DFT results

Formula	Case	Method	Remark	Mean initial-state O 1s binding-energy shift (relative to the same atoms without the defect) [eV]
amorphous InGaZnO4	14 O atoms (those within 4 Å of the defect) at an O vacancy (charge +2; the missing O was bonded to 1 In, 1 Ga and 2 Zn; nearest metals Ga at 2.0 Å, Zn at 2.1 Å, Zn at 2.2 Å, In at 2.4 Å and Ga at 3.5 Å)	DFT-r2SCAN	not checked against measurements; a learned potential made the glass; without the cell's charged background, about 0.2 eV higher per unit of positive charge	0.33